one-shot HSE06 on r2SCAN+rVV10 orbitals and geometries run on free-standing (111) slab of monoclinic (P21/c) HfO₂ with 5 cation layers, each face losing 4 O per 49 Å² and gaining 2 F for every O lost (remark: not checked against measurements; the k-mesh can miss a band edge) finished: ionisation energy (mean of both faces) = 10.75 eV, electron affinity (mean of both faces) = 4.82 eV, theoretical band gap (counting any surface states) = 5.93 eV
one-shot HSE06 on r2SCAN+rVV10 orbitals and geometries run on a free-standing (101) film of 8 cation layers cut from polar orthorhombic (Pca21) ZrO2, polar axis c, with 1 × (O replaced by 2 F) on each face per 37 Å² cell, faces named by its polarization as cut (remark: not checked against measurements; the film left that phase as it relaxed, and what it became depends on the search; the k-mesh can miss a band edge) finished: ionisation energy (polarization's positive face) = 8.86 eV, ionisation energy (polarization's negative face) = 8.85 eV, electron affinity (polarization's positive face) = 3.30 eV, electron affinity (polarization's negative face) = 3.29 eV, theoretical band gap (counting any surface states) = 5.56 eV
r2SCAN+rVV10 run on freestanding Hf₀.₅Zr₀.₅O₂ membrane with (001) faces and 6 cation layers, derived from the polar oIII polymorph (Pca2_1), polar axis c, Hf and Zr in alternate planes, 1×2 cell, with 2 × (OH⁻ added on the positive face and H⁺ added on the negative face), doped with 2 Gd for Hf and 1 O vacancy per 53 Å² cell, dopants in the outermost cation layer at the polarization's positive face (remark: not checked against measurements; includes a lasting rearrangement of the host; sensitive to the arrangement of H; the k-mesh can miss a band edge; 4f levels left out) finished: ionisation energy (polarization's positive face) = 6.50 eV, ionisation energy (polarization's negative face) = 5.52 eV, electron affinity (polarization's positive face) = 2.67 eV, electron affinity (polarization's negative face) = 1.68 eV, theoretical band gap (counting any surface states) = 3.83 eV
one-shot HSE06 on r2SCAN+rVV10 orbitals and geometries run on unsupported ultrathin film of alpha-phase Al₂O₃ (corundum, R-3c) consisting of 4 cation layers parallel to (0001), Miller indices referred to a 4.8 × 4.8 × 13.0 Å cell, clean surface (remark: not checked against measurements; the k-mesh can miss a band edge) finished: ionisation energy (mean of both faces) = 7.50 eV, electron affinity (mean of both faces) = 1.27 eV, theoretical band gap (counting any surface states) = 6.23 eV
r2SCAN+rVV10 run on freestanding Hf₀.₅Zr₀.₅O₂ membrane with (001) faces and 4 cation layers, derived from the polar oIII polymorph (Pca2_1), polar axis: c, ordering: alternate Hf and Zr planes, adsorbates: none, face labels: by as-cut polarization (remark: not checked against measurements; the film left that phase as it relaxed, and what it became depends on the search; the k-mesh can miss a band edge) finished: ionisation energy (polarization's positive face) = 7.34 eV, ionisation energy (polarization's negative face) = 7.35 eV, electron affinity (polarization's positive face) = 3.21 eV, electron affinity (polarization's negative face) = 3.21 eV, theoretical band gap (counting any surface states) = 4.13 eV
r2SCAN+rVV10 run on unsupported orthorhombic GeO₂(001) film (α-PbO₂ type, Pbcn, 6 cation layers), Miller indices referred to a 4.3 × 5.3 × 4.8 Å cell, clean surface (remark: the same calculation in HSE06 missed its lab check; the k-mesh can miss a band edge) finished: ionisation energy (from the bulk band edge, mean of both faces) = 8.11 eV
one-shot HSE06 on r2SCAN+rVV10 orbitals and geometries run on a free-standing (10-10) film of 6 cation layers cut from wurtzite (P63mc) ZnO, at -2% biaxial strain, bare (remark: not checked against measurements; the k-mesh can miss a band edge) finished: ionisation energy (mean of both faces) = 6.97 eV, electron affinity (mean of both faces) = 4.57 eV, theoretical band gap (counting any surface states) = 2.40 eV
one-shot HSE06 on r2SCAN+rVV10 orbitals and geometries run on isolated slab of 6 cation layers cleaved from bulk rutile SnO₂ (P42/mnm) along the (101) plane, no adsorbates (remark: this method missed its lab check; the k-mesh can miss a band edge) finished: ionisation energy (from the bulk band edge, mean of both faces) = 8.66 eV
one-shot HSE06 on r2SCAN+rVV10 orbitals and geometries run on isolated TiO₂(101) slab of 6 cation layers cleaved from bulk anatase (I41/amd), no adsorbates (remark: not checked against measurements; the k-mesh can miss a band edge) finished: ionisation energy (mean of both faces) = 8.39 eV
r2SCAN+rVV10 run on cubic GaN (110) slab model (rock salt, Fm-3m, 10 cation layers, no substrate), no adsorbates (remark: the same calculation in HSE06 missed its lab check; it may have no barrier to the lower form; only metastable; the k-mesh can miss a band edge) finished: ionisation energy (from the bulk band edge, mean of both faces) = 5.28 eV
r2SCAN+rVV10 run on free-standing β-Ga₂O₃ (-201) slab (C2/m phase) with 6 cation layers, indexed on a 12.2 × 3.0 × 5.8 Å cell, 2×1 cell, with 1 × (O replaced by 2 F) on each face per 45 Å² cell (remark: not checked against measurements; the k-mesh can miss a band edge) finished: ionisation energy (mean of both faces) = 9.31 eV, electron affinity (mean of both faces) = 6.31 eV, theoretical band gap (counting any surface states) = 3.00 eV
r2SCAN+rVV10 run on a free-standing (0001) film of 5 cation layers cut from wurtzite (P63mc) AlN, bare, faces named by its polarization as cut (remark: not checked against measurements; the film left that phase as it relaxed, and what it became depends on the search; the k-mesh can miss a band edge) finished: ionisation energy (polarization's positive face) = 5.48 eV, ionisation energy (polarization's negative face) = 5.52 eV, electron affinity (polarization's positive face) = 1.18 eV, electron affinity (polarization's negative face) = 1.22 eV, theoretical band gap (counting any surface states) = 4.30 eV
HSE06 on r2SCAN+rVV10 geometries run on freestanding (111) film of cubic-phase CeO₂ (fluorite, space group Fm-3m) with a thickness of 3 cation layers, no adsorbates (remark: this method missed its lab check; the k-mesh can miss a band edge) finished: ionisation energy (from the bulk band edge, mean of both faces) = 7.30 eV